- tetragonal Y₃RhZn₂ (P4/mmm, no. 123): MS-B86bl (remark: doubtful) density of states within about 0.2 eV of the Fermi level 0.729 states/eV per atom
- trigonal Pb₅CdSeTe₅ (P3m1, no. 156), same cell size and shape as Pb₅ZnSeTe₅: r²SCAN computed smallest direct gap 1.274 eV
- trigonal W₃TaS₂Se₄Te₂ (P3m1, no. 156): HLE17 density of states within about 0.4 eV of the Fermi level 0.328 states/eV per atom
- Pb₂SeTe, two-dimensional (2D) nanosheet: sX-LDA (remark: doubtful) ionization potential 4.73 eV
- cubic Ca₂ScBiO₆ (Fm3̄m, no. 225), same cell size and shape as Sr₂ScBiO₆: HSE06 mean distance to the nearest neighbour 2.226 Å, mean distance from the Ca site to its 12 nearest neighbours 2.912 Å
- Cu3AuS2 (R32), +3% uniaxial strain along [0001]: r²SCAN lattice constant a 6.890 Å, lattice constant c 8.408 Å, density 6.509 g/cm³, mean distance to the nearest neighbour 2.184 Å, shortest distance from S to its first shell of neighbours 2.158 Å, longest distance from S to its first shell of neighbours 2.315 Å
- monoclinic Pb₂Ge₃HgTe₆ (C2/m, no. 12): r²SCAN computed band gap 0.00 eV
- rhombohedral Sn₄HgS₅ (R3̄m, no. 166): HSE06 computed band gap 0.26 eV